First-principles data

| Compound | Space group | System | Method | Result |
|---|---|---|---|---|
| NiNbTa | #129 | on the lattice of TaNbPd | LAK | mean density of states in a window of roughly ±0.2 eV centred on E_F 1.000 states/eV per atom |
| Ru2Co2GeSi | #99 | on the lattice of Co2Ni2GeSi | TM | mean density of states in a window of roughly ±0.2 eV centred on E_F 1.222 states/eV per atom |
| CSi7 | #115 | +3% uniaxial strain along [110] | TPSS | mean density of states in a window of roughly ±0.2 eV centred on E_F 0.037 states/eV per atom |
| orthorhombic Cu2GeSe3 | Imm2 | +1.5% uniaxial strain along [010] | GGA-PBEsol | mean density of states in a window of roughly ±0.2 eV centred on E_F 0.151 states/eV per atom; strain energy E_s 1.229 meV atom⁻¹; uniaxial stress σ (positive in tension) 1.269 GPa |
| Ta2BaKO6 | #225 | - | r²SCAN+SOC | mean density of states in a window of roughly ±0.2 eV centred on E_F 0.166 states/eV per atom |
| hexagonal yttrium disilicide | - | -2% uniaxial strain along [0001] | HSE | mean density of states in a window of roughly ±0.2 eV centred on E_F 0.539 states/eV per atom; Fermi velocity averaged over the Fermi surface 7.560 10⁵ m/s; strain energy E_s 3.300 meV atom⁻¹; uniaxial stress σ (positive in tension) -2.702 GPa |
| Au5Ti3 | #123 | - | mBEEF | mean density of states in a window of roughly ±0.2 eV centred on E_F 0.591 states/eV per atom; spin polarization near E_F 29.01 %; maximum spin magnetic moment on a single atom 0.809 μ_B |
| LaFe | Cmcm | - | r²SCAN | mean density of states in a window of roughly ±0.2 eV centred on E_F 0.963 states/eV per atom; Fermi velocity averaged over the Fermi surface 3.387 10⁵ m/s; spin polarization near E_F -24.71 %; maximum spin magnetic moment on a single atom 2.553 μ_B |